Calculated properties

rev-vdW-DF2 run on CH2NH2 adsorbed on Al-terminated γ-TiAl(110) (remark: this method missed its lab check) finished: formation energy taking CH4(g), NH3(g) and H2(g) as reference states = 0.61 eV
ωB97M-V//r2SCAN+rVV10 run on amorphous Si3N4 surface with 4.3 NH2 nm⁻² and 4.3 NH nm⁻², reaction W(CO)6 → W(CO)5* + CO, slab cell with a surface area of 1.16 nm² (remark: not checked against measurements; its edge-sharing tetrahedra may be unusually reactive; one patch of a glass that a learned potential made; the slab has a lower form) finished: reaction energy before product desorption, relative to the separated reactants = -0.46 eV, energy of the separated products relative to the separated reactants = -0.13 eV, ΔE_des (gaseous product) = 0.33 eV
RPBE//r2SCAN+rVV10 run on clean Si0.75Ge0.25(001)-2×1, reaction Si2H6(g) → Si2H5* + H* (dissociative adsorption) at the two atoms of one dimer (bare Si and bare Si), 2.41 nm² cell (remark: not checked against measurements; one random arrangement of the alloy) finished: adsorption energy prior to reaction, negative for binding = 0.15 eV, energy change on going from the separated reactants to the product = -1.53 eV
DFT-r2SCAN run on monoclinic ZrO2 (P21/c) alloyed with Ti at 3.12% of the metal sites, fully relaxed Zr31TiO64 supercell, one special quasi-random structure (remark: not checked against measurements) finished: pseudocubic short-axis length = 5.144 Å, second-longest pseudocubic lattice parameter = 5.214 Å, longest pseudocubic lattice parameter = 5.326 Å